compound, symmetry, system, functional, remark, result
CuTa₄Te₄Se₄, "I4̄m2, no. 119", -, DFT-r2SCAN, -, a-axis lattice constant 7.677 Å; unit cell dimension c 10.86 Å
Zn₇NiCa₂, "C222, no. 21", -, MS0, doubtful, DOS near E_F (about ±0.4 eV) 0.430 states/eV per atom
Cu₂Pd₃Mg (101̄0) surface, "P3̄m1, no. 164", film thickness 11.1 Å, DFT-PBEsol, -, DOS near E_F (about ±0.2 eV) 0.279 states/eV per atom
Mg₅STe₂Se₂, "Cm, no. 8", -, PET-MAD-S 1.6 (machine-learned potential), -, V/N 28 Å³/atom